DFT results

aqueous etching reaction in which HF acts with H<sub>3</sub>PO<sub>4</sub> to split the Si–N bond of Si(NH<sub>2</sub>)<sub>3</sub>-N(SiH<sub>3</sub>)<sub>2</sub> (a model cluster for Si3N4), associative route in 1 M pre-associated etchant with 3 extra explicit solvent waters by ωB97M-V/C-PCM//B3LYP-D4 (remark: this method missed its lab check; no saddle was found, so a constrained structure stands in for it) => Gibbs energy of the fifth transition state relative to the separated reactants (Si-O forms, 25 °C) -13.6 kJ/mol